Simulation summary

- InRuSbO6 (P42nm, no. 102), Ru-99 Moessbauer spectrometry: r2SCAN isomer shift against Ru metal (Ru) -0.27 mm/s, quadrupole coupling (Ru) 1.39 mm/s, field gradient Vzz (Ru) 18.0 ×10²¹ V/m², field gradient's asymmetry (Ru) 0.14
- RuIrPd2 (R3m, no. 160), Ru-99 Moessbauer spectrometry: r2SCAN isomer shift against Ru metal (Ru) -0.10 mm/s, quadrupole coupling (Ru) 0.17 mm/s, field gradient Vzz (Ru) 2.26 ×10²¹ V/m², field gradient's asymmetry (Ru) 0.00